DFT results

- amorphous Ga-Zn mixed oxide with a molar Ga-to-Zn ratio of 2:1, O atom (neighbours Ga at 1.83 Å (which has 4 O), Ga at 1.84 Å (4 O), Zn at 1.94 Å (4 O); 2.24 Å from the defect) at an O vacancy holding one H (charge +1; as H on metal; the missing O was bonded to 2 Ga and 1 Zn; nearest metals Ga at 1.6 Å, Zn at 2.4 Å, Ga at 2.4 Å, Ga at 3.1 Å and Ga at 3.1 Å): LAK on r2SCAN geometries (remark: such values missed their lab check; a learned potential made the glass) quadrupole coupling C_Q of ¹⁷O 5.37 MHz, field-gradient asymmetry η 0.48
- amorphous In-Ga mixed oxide with a molar In-to-Ga ratio of 1:5, O atom (bonded to 3 Ga; 3.11 Å from the defect) at interstitial H (charge -1; as a hydroxyl; nearest metals Ga at 2.3 Å, Ga at 2.6 Å, In at 2.7 Å, Ga at 2.8 Å and Ga at 3.1 Å): DFT-r2SCAN (remark: such values missed their lab check; a learned potential made the glass; metals trap two of the electrons, and in HSE06 such forms are almost never as stable as charge +1) quadrupole coupling C_Q of ¹⁷O -5.56 MHz, field-gradient asymmetry η 0.81
- amorphous 1:4:1 indium-gallium-zinc oxide, O atom (bonded to 3 Ga; 2.90 Å from the defect) at interstitial H (charge -1; as a hydroxyl; nearest metals Ga at 2.4 Å, Ga at 2.5 Å, Ga at 2.6 Å, Ga at 3.0 Å and In at 3.1 Å): LAK on r2SCAN geometries (remark: such values missed their lab check; a learned potential made the glass; metals trap two of the electrons, and in HSE06 such forms are almost never as stable as charge +1) quadrupole coupling C_Q of ¹⁷O 4.71 MHz
- amorphous 2:3:1 indium-gallium-zinc oxide, O atom (bonded to 1 In, 1 Ga and 2 Zn at 1.87 to 2.38 Å), undefected host, quenched structure no. 4: r2SCAN with semicore states (remark: such values missed their lab check; a learned potential made the glass) quadrupole coupling C_Q of ¹⁷O -2.66 MHz
- amorphous 3:2:1 indium-gallium-zinc oxide, O atom (bonded to 2 In and 2 Ga; 3.98 Å from the defect) at interstitial H (charge -1; as H on metal; nearest metals Ga at 1.7 Å, In at 2.1 Å, In at 2.1 Å, In at 2.9 Å and Ga at 3.2 Å): LAK on r2SCAN geometries (remark: such values missed their lab check; a learned potential made the glass; usually not the lowest form at this charge) quadrupole coupling C_Q of ¹⁷O -3.18 MHz
- amorphous Ga-Zn oxide (Ga:Zn = 1:1), O atom (bonded to 1 Ga and 3 Zn; 3.46 Å from the defect) at an O vacancy with one H 2.2 Å away (charge -1; as H on metal; the missing O was bonded to 1 Ga and 3 Zn; the metals nearest to the vacant site are Zn at 1.5 Å, Zn at 1.9 Å, Zn at 2.1 Å, Ga at 2.3 Å and Ga at 3.4 Å): LAK on r2SCAN geometries (remark: such values missed their lab check; a learned potential made the glass; the structure isn't a minimum in HSE06; metals trap two of the electrons; the sign means little, as η is near 1) quadrupole coupling C_Q of ¹⁷O -3.56 MHz
- amorphous In-Ga-Zn oxide (In:Ga:Zn = 3:1:1), O atom (bonded to 4 Zn; 3.21 Å from the defect) at an O vacancy with one H 2.1 Å away (charge -1; as H on metal; the missing O was bonded to 1 In and 3 Zn; the metals nearest to the vacant site are Zn at 1.6 Å, Zn at 1.9 Å, In at 2.0 Å, Zn at 2.7 Å and Zn at 3.3 Å): DFT-r2SCAN (remark: such values missed their lab check; a learned potential made the glass; it may ionize in a larger cell; metals trap two of the electrons, and in HSE06 such forms are almost never as stable as charge +1) quadrupole coupling C_Q of ¹⁷O 1.99 MHz, field-gradient asymmetry η 0.70
- amorphous In-Ga-Zn oxide (In:Ga:Zn = 1:3:6), O atom (bonded to 4 Zn; 3.11 Å from the defect) at an O vacancy holding one H (charge -1; as H on metal; the missing O was bonded to 1 Ga and 2 Zn; nearest metals Ga at 1.8 Å, Zn at 1.9 Å, Zn at 2.5 Å, Ga at 2.9 Å and Zn at 3.4 Å): DFT-r2SCAN (remark: such values missed their lab check; a learned potential made the glass; it may ionize in a larger cell; metals trap two of the electrons, and in HSE06 such forms are almost never as stable as charge +1) quadrupole coupling C_Q of ¹⁷O -2.36 MHz, field-gradient asymmetry η 0.13
- amorphous Ga2O3 (a-Ga2O3), O atom (bonded to 3 Ga at 1.84 to 2.00 Å) (the highest in coupling of 3 such), undefected host, quenched structure no. 6: LAK on r2SCAN geometries (remark: such values missed their lab check; a learned potential made the glass) quadrupole coupling C_Q of ¹⁷O 5.87 MHz
- amorphous Ga-Zn mixed oxide with a molar Ga-to-Zn ratio of 1:2, O atom (bonded to 2 Ga and 2 Zn; 3.73 Å from the defect) at an O vacancy (charge +2; the missing O was bonded to 4 Zn; nearest metals Zn at 2.2 Å, Zn at 2.6 Å, Zn at 2.8 Å, Ga at 3.1 Å and Zn at 3.3 Å): DFT-r2SCAN (remark: such values missed their lab check; a learned potential made the glass; includes a lasting rearrangement of the glass) quadrupole coupling C_Q of ¹⁷O 2.16 MHz, field-gradient asymmetry η 0.70
- amorphous In-Ga oxide (In:Ga = 2:1), O atom (bonded to 2 In and 1 Ga; 3.08 Å from the defect) at an O vacancy (charge +2; the missing O was bonded to 2 In and 1 Ga; nearest metals Ga at 2.6 Å, In at 2.6 Å, In at 2.8 Å, In at 3.2 Å and In at 3.4 Å): DFT-r2SCAN (remark: such values missed their lab check; a learned potential made the glass; includes a lasting rearrangement of the glass) quadrupole coupling C_Q of ¹⁷O 5.93 MHz, field-gradient asymmetry η 0.19
- amorphous In-Zn mixed oxide with a molar In-to-Zn ratio of 5:1, O atom (bonded to 2 In and 2 Zn; 2.77 Å from the defect) at an O vacancy with one H 2.3 Å away (charge -1; as H on metal; the missing O was bonded to 1 In and 2 Zn; the metals nearest to the vacant site are Zn at 1.5 Å, Zn at 1.6 Å, In at 1.8 Å, In at 3.0 Å and In at 3.7 Å): HSE06 on r2SCAN geometries (remark: such values missed their lab check; a learned potential made the glass; it may ionize in a larger cell; metals trap two of the electrons, and in HSE06 such forms are almost never as stable as charge +1; the sign means little, as η is near 1) quadrupole coupling C_Q of ¹⁷O -2.81 MHz
- amorphous In-Zn oxide (In:Zn = 2:1), O atom (bonded to 2 In and 2 Zn; 3.57 Å from the defect) at interstitial H (charge +1; as a hydroxyl; nearest metals Zn at 2.4 Å, In at 2.6 Å, In at 2.8 Å, In at 2.9 Å and In at 3.0 Å): HSE06 on r2SCAN geometries (remark: such values missed their lab check; a learned potential made the glass; the structure isn't a minimum in HSE06) quadrupole coupling C_Q of ¹⁷O 1.89 MHz
- amorphous In-Ga mixed oxide with a molar In-to-Ga ratio of 1:2, O atom (bonded to 2 In and 2 Ga at 1.95 to 2.39 Å), undefected host, quenched structure no. 3: r2SCAN with semicore states (remark: such values missed their lab check; a learned potential made the glass) quadrupole coupling C_Q of ¹⁷O -2.49 MHz
- amorphous Ga-Zn oxide (Ga:Zn = 5:1), O atom (bonded to 1 Ga and 2 Zn at 1.82 to 2.01 Å), defect-free, quenched sample 6: LAK on r2SCAN geometries (remark: such values missed their lab check; a learned potential made the glass) quadrupole coupling C_Q of ¹⁷O 4.96 MHz
- amorphous In-Zn oxide (In:Zn = 1:3), O atom (bonded to 2 In and 2 Zn; 3.34 Å from the defect) at an O vacancy (charge +2; the missing O was bonded to 1 In and 3 Zn; nearest metals Zn at 2.1 Å, Zn at 2.1 Å, In at 2.5 Å, Zn at 2.8 Å and In at 3.3 Å): HSE06 on r2SCAN geometries (remark: such values missed their lab check; a learned potential made the glass) quadrupole coupling C_Q of ¹⁷O 4.07 MHz
- amorphous 2:1:2 indium-gallium-zinc oxide, O atom (bonded to 1 In, 1 Ga and 2 Zn; to 1 Ga and 2 Zn without the defect; 2.94 Å from the defect) at two interstitial H from a split H2 (charge 0; as one H on metal and a hydroxyl; the metals nearest to either H are Zn at 1.6 Å, In at 2.7 Å, In at 2.8 Å, Zn at 2.8 Å and In at 3.1 Å): HSE06 on r2SCAN geometries (remark: such values missed their lab check; a learned potential made the glass) quadrupole coupling C_Q of ¹⁷O -2.38 MHz
- amorphous In-Ga-Zn oxide (In:Ga:Zn = 2:1:3), O atom (bonded to 1 In and 2 Zn at 1.94 to 2.07 Å), defect-free, quenched sample 3: r2SCAN with semicore states (remark: such values missed their lab check; a learned potential made the glass) quadrupole coupling C_Q of ¹⁷O 3.53 MHz
- amorphous In-Ga-Zn oxide (In:Ga:Zn = 5:1:3), O atom (bonded to 3 In and 1 Zn; 2.53 Å from the defect) at an O vacancy (charge 0; the missing O was bonded to 3 In and 1 Zn; nearest metals Zn at 1.7 Å, In at 2.0 Å, In at 2.2 Å, In at 2.8 Å and Zn at 3.0 Å): LAK on r2SCAN geometries (remark: such values missed their lab check; a learned potential made the glass; it may ionize in a larger cell) quadrupole coupling C_Q of ¹⁷O -2.52 MHz
- amorphous In-Zn oxide (In:Zn = 1:2), O atom (bonded to 2 In and 2 Zn; 2.29 Å from the defect) at an O vacancy holding one H (charge +1; as H on metal; the missing O was bonded to 5 Zn; nearest metals Zn at 1.9 Å, Zn at 2.0 Å, Zn at 2.1 Å, Zn at 2.4 Å and Zn at 2.5 Å): HSE06 on r2SCAN geometries (remark: such values missed their lab check; a learned potential made the glass) quadrupole coupling C_Q of ¹⁷O 2.64 MHz
- amorphous In-Ga mixed oxide with a molar In-to-Ga ratio of 3:1, O atom (neighbours In at 2.09 Å (which has 5 O), In at 2.16 Å (6 O), In at 2.21 Å (5 O); 2.58 Å from the defect) at interstitial H (charge -1; as H on metal; nearest metals In at 1.7 Å, In at 2.0 Å, In at 3.0 Å, In at 3.3 Å and In at 3.4 Å): LAK on r2SCAN geometries (remark: such values missed their lab check; a learned potential made the glass; usually not the lowest form at this charge) quadrupole coupling C_Q of ¹⁷O 3.99 MHz, field-gradient asymmetry η 0.38
- amorphous In-Zn oxide (In:Zn = 1:1), O atom (bonded to 3 In and 1 Zn; 3.87 Å from the defect) at an O vacancy (charge 0; the missing O was bonded to 1 In and 2 Zn; nearest metals Zn at 1.4 Å, Zn at 1.7 Å, In at 1.9 Å, Zn at 3.4 Å and Zn at 3.5 Å): LAK on r2SCAN geometries (remark: such values missed their lab check; a learned potential made the glass) quadrupole coupling C_Q of ¹⁷O -2.58 MHz
- amorphous InGaZnO4 (a-InGaZnO4), O atom (bonded to 1 In and 2 Ga; 3.38 Å from the defect) at an O vacancy (charge +2; the missing O was bonded to 2 Ga and 1 Zn; nearest metals Zn at 2.1 Å, Ga at 2.4 Å, Zn at 2.9 Å, Ga at 2.9 Å and In at 3.1 Å): HSE06 on r2SCAN geometries (remark: such values missed their lab check; a learned potential made the glass) quadrupole coupling C_Q of ¹⁷O 5.74 MHz
- amorphous In-Zn mixed oxide with a molar In-to-Zn ratio of 1:5, O atom (bonded to 4 Zn; 3.87 Å from the defect) at interstitial H (charge -1; as a hydroxyl; nearest metals Zn at 2.2 Å, Zn at 2.3 Å, Zn at 2.4 Å, Zn at 2.4 Å and Zn at 2.5 Å): LAK on r2SCAN geometries (remark: such values missed their lab check; a learned potential made the glass; metals trap two of the electrons, and in HSE06 such forms are almost never as stable as charge +1; includes a lasting rearrangement of the glass) quadrupole coupling C_Q of ¹⁷O 1.31 MHz